{"formula": "Nb3Cu2", "sg": "#139", "case": "Hf_{Nb} center (next to 2 Cu and 12 Nb), on 1 of 15 sublattice sites", "xc": "PBEsol", "density of states within about 0.4 eV of the Fermi level [states/eV per atom]": 0.646}
{"formula": "NpPd2Ge2", "sg": "#139", "case": "(100) surface, d_slab = 4.1 Å", "xc": "LDA", "work function [eV]": 4.52}
{"formula": "MgCdSi2P4", "sg": "#82", "xc": "GW (G₀W₀@r²SCAN)", "calculated widest gap near the Fermi level [eV]": 2.137, "calculated gap between filled and empty levels [eV]": 2.137}
{"formula": "URuAl", "sg": "#189", "case": "neutral Al_{Ru} center (next to 6 Al and 3 U), periodic cell with 27 atoms", "xc": "TASK", "density of states within about 0.4 eV of the Fermi level [states/eV per atom]": 1.190, "spin polarisation near the Fermi level [%]": 48.97, "net spin moment of the cell [μB]": 21.5, "largest spin moment on one atom [μB]": 2.418}
{"formula": "rock-salt NaCl", "sg": "Fm-3m", "case": "neutral Cl vacancy, 32-atom cell", "xc": "LDA", "calculated widest gap near the Fermi level [eV]": 3.813, "calculated gap between filled and empty levels [eV]": 0.048, "experiment": "undoped NaCl (Fm-3m): band gap = 9.0 eV (approximate, optical absorption)"}
{"formula": "Pt2Si3", "sg": "#194", "case": "(10-10) surface, d_slab = 10.1 Å", "xc": "LDA", "work function [eV]": 5.13}
{"formula": "Y3AuAl3Ge2", "sg": "#189", "case": "(10-10) surface, d_slab = 6.0 Å", "xc": "PET-MAD-S 1.6 (machine-learned potential)", "surface energy [J/m²]": 1.20}
{"formula": "Y5GaAl4", "sg": "P4/mmm", "case": "(110) surface, 10.1 Å film", "xc": "HSE06", "remark": "doubtful: it includes the strain energy of another functional's geometry", "surface energy [J/m²]": 1.13}
{"formula": "Sr4SeSI4", "sg": "#12", "xc": "TASK", "calculated band gap [eV]": 4.48}
{"formula": "MgCrF6", "sg": "#149", "case": "(11-20) surface, d_slab = 9.6 Å", "xc": "PBEsol", "surface energy [J/m²]": 0.86}
{"formula": "Mg3Y3Pt2Al", "sg": "#189", "case": "(10-10) surface, d_slab = 12.9 Å", "xc": "HISS+SOC", "remark": "doubtful", "density of states within about 0.2 eV of the Fermi level [states/eV per atom]": 0.564}
{"formula": "Ra2AsI", "sg": "R-3m", "case": "(11-20) surface, 7.4 Å film", "xc": "PBEsol", "ionization potential [eV]": 2.90}
{"formula": "BaCu2Al", "sg": "#59", "case": "(010) surface, d_slab = 3.5 Å", "xc": "vdW-DF2", "surface energy [J/m²]": 0.82}
{"formula": "L12-ordered CrPt3", "case": "In_{Cr} center, on 1 of 8 sublattice sites", "xc": "r2SCAN", "remark": "doubtful", "net spin moment of the cell [μB]": 21.2}
{"formula": "In3AlP3Sb", "sg": "#6", "case": "neutral Sb_{i} center, periodic cell with 32 atoms", "xc": "r²SCAN+D4", "remark": "doubtful: the moment doesn't fit the electron count, so bands are partly filled on this k-mesh", "net spin moment of the cell [μB]": 0.833, "largest spin moment on one atom [μB]": 0.216}
{"formula": "Rb2Mg2BiAs", "sg": "#74", "xc": "r²SCAN+D4", "remark": "doubtful: it includes the strain energy of another functional's geometry", "formation energy [eV per atom]": -0.69}
{"formula": "β-germanium nitride", "case": "(0001) surface, d_slab = 7.7 Å", "xc": "PBEsol", "ionization potential [eV]": 5.98}
{"formula": "CmAs", "case": "(001) film, about 12 Å thick, with Er for the outermost Cm", "xc": "PBEsol", "density of states within about 0.2 eV of the Fermi level [states/eV per atom]": 2.272, "spin polarisation near the Fermi level [%]": -79.85, "largest spin moment on one atom [μB]": 6.628}
{"formula": "ordered AlAs0.75Sb0.25", "sg": "#8", "xc": "r2SCAN", "calculated widest gap near the Fermi level [eV]": 1.541, "calculated gap between filled and empty levels [eV]": 1.541}
{"formula": "MgRuNiGa", "sg": "F-43m", "case": "neutral Ni-on-Ga antisite, 32-atom cell", "xc": "r2SCAN", "density of states within about 0.4 eV of the Fermi level [states/eV per atom]": 0.526}
{"formula": "MgScNi", "sg": "#189", "xc": "optPBE-vdW", "lowest optical phonon at the zone centre (negative if imaginary) [cm⁻¹]": 97.83}
{"formula": "HfTi3C2N2", "sg": "#99", "case": "(110) surface, d_slab = 6.5 Å", "xc": "HSE06", "remark": "doubtful: it includes the strain energy of another functional's geometry", "surface energy [J/m²]": 1.42}
{"formula": "BaRuP", "sg": "P4/nmm", "case": "(101) surface, 7.4 Å film", "xc": "optB88-vdW", "density of states within about 0.2 eV of the Fermi level [states/eV per atom]": 0.646}
{"formula": "ScHfRuCo", "sg": "#216", "case": "Ir_{Co} center, on 1 of 8 sublattice sites", "xc": "r2SCAN", "remark": "doubtful: the cells may be in different spin or electronic states, so their differences needn't come from the stated change", "density of states within about 0.4 eV of the Fermi level [states/eV per atom]": 0.360, "net spin moment of the cell [μB]": 3.058}
{"formula": "marcasite-type ruthenium dinitride", "case": "Au_{Ru} center, on 1 of 8 sublattice sites", "xc": "optB86b-vdW", "remark": "doubtful: it includes the strain energy of another functional's geometry", "substitution energy [eV]": 2.41}
{"formula": "PrCoGe3", "sg": "#107", "xc": "PBEsol", "density of states within about 0.2 eV of the Fermi level [states/eV per atom]": 1.857, "spin polarisation near the Fermi level [%]": 80.31, "largest spin moment on one atom [μB]": 1.997}
{"formula": "Ir4Cu", "sg": "#87", "xc": "MACE-MPA-0 (machine-learned potential)", "volume [Å³ per atom]": 13.9}
{"formula": "MgHg3Zn2S6", "sg": "#8", "case": "As_{S} center (next to 2 Hg and 2 Zn), on 1 of 18 sublattice sites", "xc": "HISS", "calculated widest gap near the Fermi level [eV]": 0.863, "net spin moment of the cell [μB]": 1, "largest spin moment on one atom [μB]": 0.250}
{"formula": "In8GaSn6", "sg": "#148", "xc": "PBEsol", "lowest optical phonon at the zone centre (negative if imaginary) [cm⁻¹]": 18.50}
{"formula": "CaCu9Cd2", "sg": "#127", "case": "(100) surface, d_slab = 8.3 Å", "xc": "HISS", "calculated band gap [eV]": 0.00}
{"formula": "Ti2Cr2GaS8", "sg": "#44", "case": "neutral Vac_{Ti} center, periodic cell with 26 atoms", "xc": "r²SCAN+rVV10", "net spin moment of the cell [μB]": 9.976, "largest spin moment on one atom [μB]": 2.801}
{"formula": "InTeS", "sg": "#63", "case": "(100) surface, d_slab = 7.8 Å", "xc": "HSE06", "remark": "doubtful", "density of states within about 0.2 eV of the Fermi level [states/eV per atom]": 0.267}